DFT results

compound  space group  system  theory  remark  result
ZrSn6  No. 225  in the ZrIn6 lattice  AM05  doubtful: the k-mesh, or the interpolation on it, may be too coarse  electronic DOS in a window of about ±0.2 eV centered on the Fermi energy 0.661 states/eV per atom
Pd4SiGe  No. 74  -  HISS  -  electronic DOS in a window of about ±0.4 eV centered on the Fermi energy 0.125 states/eV per atom; mixing energy relative to Pd2Si and Pd2Ge in the P4/nmm structure 5.518 meV/atom
BaAg2Si2  I4/mmm  +2% biaxial strain in the (110) plane  PET-OMat-S (machine-learned potential)  -  frequency of the lowest Γ-point optical mode (negative values denote imaginary frequencies) 63.86 cm-1
Bi2Ge2O7  No. 12  under an applied pressure of 12 GPa  DFT-HSE06  -  cell volume per atom 12.2 Å³/atom
Ni6Te3Se  No. 146  in the Pd6Te3Se lattice  DFT-PBEsol  -  frequency of the lowest Γ-point optical mode (negative values denote imaginary frequencies) 73.83 cm-1
Sn3Si2  No. 44  under uniaxial strain of +0.5% in the [010] direction  DFT-r2SCAN  -  cell volume per atom 28.7 Å³/atom
YSc3C2S2  No. 156  -  DFT-PBEsol  -  frequency of the lowest Γ-point optical mode (negative values denote imaginary frequencies) 95.89 cm-1
SrCaPt2Ga  Imm2  -1% biaxial strain in the (010) plane  DFT-PBEsol  -  frequency of the lowest Γ-point optical mode (negative values denote imaginary frequencies) 86.22 cm-1